DFT results

## In8Se5S3 [Cm], sheet, 1 layer
PET-OMAD-S+D3(BJ) (machine-learned potential) results
heat of formation: -0.39 eV/atom

## tetragonal ZrLiSiP [P4/nmm]
DFT (LDA) results
heat of formation: -0.96 eV/atom

## L21 InCo₂Fe
PW91 results
remark: doubtful: it includes the strain energy of another functional's geometry
heat of formation: 0.14 eV/atom

## monoclinic ordered W₀.₅Mo₀.₅Te₂ [P2₁/m]
r2SCAN+D3(BJ) results
remark: doubtful: it includes the strain energy of another functional's geometry
heat of formation: -0.19 eV/atom

## orthorhombic GaIn₄P₂As₃ [Imm2]
PBE+D3 results
remark: doubtful: it includes the strain energy of another functional's geometry
heat of formation: -0.26 eV/atom

## rhombohedral CuAu₆ [R3̄m]
DFT-r2SCAN results
remark: doubtful: it includes the strain energy of another functional's geometry
heat of formation: 0.00 eV/atom

## cubic ordered ThAs₀.₂₅P₀.₇₅ [Im3̄m]
PET-MAD-S 1.6 (machine-learned potential) results
heat of formation: -1.23 eV/atom

## Bi4O4TeSe [Cmmm]
DFT-PBEsol results
heat of formation: -1.01 eV/atom

## orthorhombic CoCd₃Se₃S [Amm2]
PET-OMat-S (machine-learned potential) results
heat of formation: -0.42 eV/atom

## Sn5SiC6 [P31m]
SevenNet-l3i5 (machine-learned potential) results
heat of formation: 0.62 eV/atom

## Y2ScGaAl2N6 [C2]
PET-OMat-S (machine-learned potential) results
heat of formation: -1.16 eV/atom

## monoclinic Nb₂PdS₃Se₃ [Cm]
r2SCAN+D3(BJ) results
heat of formation: -0.93 eV/atom

## CrB-type scandium monosilicide
DFT-PBE results
remark: doubtful: it includes the strain energy of another functional's geometry
heat of formation: -0.83 eV/atom

## orthorhombic GaBP₂ [Pmc2₁]
PET-MAD-S 1.6 (machine-learned potential) results
heat of formation: -0.32 eV/atom

## Sb3AsO6 [P21]
rSCAN results
remark: doubtful: it includes the strain energy of another functional's geometry
heat of formation: -1.42 eV/atom

## Al4As3P [P-43m]
DFT-PBEsol results
heat of formation: -0.47 eV/atom

## Al5Ga3PAs7 [Cm]
DFT-PBE results
heat of formation: -0.44 eV/atom

## rhombohedral tetracesium lead hexabromide
DFT-PBE results
heat of formation: -1.68 eV/atom

## rhombohedral Mo₂P₂O [R3̄m]
DFT (LDA) results
heat of formation: -0.53 eV/atom

## tetragonal NiCoSi₄ [P4/mmm]
DFT-PBEsol results
heat of formation: -0.54 eV/atom

## orthorhombic ordered Ge₀.₅Si₀.₅O₂ [C222₁]
DFT-PBEsol results
heat of formation: -2.18 eV/atom

## monoclinic Ga₂AlSc₃N₆ [C2/m]
DFT-PBEsol results
remark: doubtful: it includes the strain energy of another functional's geometry
heat of formation: -1.27 eV/atom

## tetragonal In₂Co₅TiN₂ [I4/mmm]
SevenNet-l3i5 (machine-learned potential) results
heat of formation: -0.23 eV/atom

## monoclinic CoIrGeSi [P2₁]
DFT-PBEsol results
remark: doubtful: it includes the strain energy of another functional's geometry
heat of formation: -0.36 eV/atom